crystal, symmetry, case, method, strain along the (0001) plane normal [%]
rhombohedral ordered CdSe0.5Te0.5, R3m, (0001) in-plane biaxial strain of -2%, GGA-PBE, 1.609
trigonal indium gallium aluminum nitride (InGaAlN3), P3m1, (0001) in-plane biaxial strain of +1.5%, GGA-PBEsol, -0.853